DFT results

r2SCAN meta-GGA run on Mg₃NiO₄ [#221], under uniaxial strain of -3% in the [110] direction finished: V/N = 9.0 Å³/atom
r2SCAN meta-GGA run on Br₂ClCs₃I₃K₃ [#8] finished: V/N = 45.5 Å³/atom
B3LYP run on As₃B₃GaSb [#156] finished: V/N = 17.5 Å³/atom
HSE06 hybrid DFT run on Al₂Nb₃W [#123] finished: V/N = 16.6 Å³/atom